Calculated properties

Hf2ON2 [P1] | DFT-HSE06 | calculated least direct gap: 3.27 eV | calculated band gap with spin-orbit coupling: 3.07 eV | calculated least direct gap with spin-orbit coupling: 3.25 eV